Calculated properties

[r2SCAN] Ba5Pd6Ge6 (space group Im-3m): interband part of Im ε(ω) at a photon energy of 0.5 eV = 27, interband part of Im ε(ω) at a photon energy of 0.75 eV = 9.4, interband part of Im ε(ω) at a photon energy of 1 eV = 4.5, interband part of Im ε(ω) at a photon energy of 1.25 eV = 3.9, interband part of Im ε(ω) at a photon energy of 1.5 eV = 6.1, interband part of Im ε(ω) at a photon energy of 2 eV = 13
[r2SCAN] Y₃Au₇Si₄ (space group No. 12): interband part of Im ε(ω) at a photon energy of 3 eV = 14, interband part of Im ε(ω) at a photon energy of 5 eV = 7.5
[r2SCAN] NpSi (space group No. 62): interband part of Im ε(ω) at a photon energy of 0.5 eV = 29, interband part of Im ε(ω) at a photon energy of 0.75 eV = 26, interband part of Im ε(ω) at a photon energy of 1 eV = 22, interband part of Im ε(ω) at a photon energy of 1.25 eV = 20, interband part of Im ε(ω) at a photon energy of 1.5 eV = 18, interband part of Im ε(ω) at a photon energy of 2 eV = 16
[r2SCAN] La₂MgPt₃Si₄ (space group No. 115): interband part of Im ε(ω) at a photon energy of 3 eV = 11, interband part of Im ε(ω) at a photon energy of 5 eV = 8.2
[r2SCAN] SrCa2Al6 (space group P6/mmm): interband part of Im ε(ω) at a photon energy of 0.5 eV = 21, interband part of Im ε(ω) at a photon energy of 0.75 eV = 5.8, interband part of Im ε(ω) at a photon energy of 1 eV = 3.7, interband part of Im ε(ω) at a photon energy of 1.25 eV = 5.8, interband part of Im ε(ω) at a photon energy of 1.5 eV = 20, interband part of Im ε(ω) at a photon energy of 2 eV = 19
[r2SCAN] Sc₂Ni₉Cu (space group No. 123): interband part of Im ε(ω) at a photon energy of 0.5 eV = 71, interband part of Im ε(ω) at a photon energy of 0.75 eV = 50, interband part of Im ε(ω) at a photon energy of 1 eV = 35, interband part of Im ε(ω) at a photon energy of 1.25 eV = 38, interband part of Im ε(ω) at a photon energy of 1.5 eV = 37, interband part of Im ε(ω) at a photon energy of 2 eV = 24
[r2SCAN] Mg₂Bi (space group No. 139): interband part of Im ε(ω) at a photon energy of 0.5 eV = 2.5, interband part of Im ε(ω) at a photon energy of 0.75 eV = 7.8, interband part of Im ε(ω) at a photon energy of 1 eV = 16, interband part of Im ε(ω) at a photon energy of 1.25 eV = 25, interband part of Im ε(ω) at a photon energy of 1.5 eV = 34, interband part of Im ε(ω) at a photon energy of 2 eV = 27
[r2SCAN] Y₄MgIn₃ (space group No. 139): interband part of Im ε(ω) at a photon energy of 0.5 eV = 6.0, interband part of Im ε(ω) at a photon energy of 0.75 eV = 12, interband part of Im ε(ω) at a photon energy of 1 eV = 32, interband part of Im ε(ω) at a photon energy of 1.25 eV = 33, interband part of Im ε(ω) at a photon energy of 1.5 eV = 38, interband part of Im ε(ω) at a photon energy of 2 eV = 24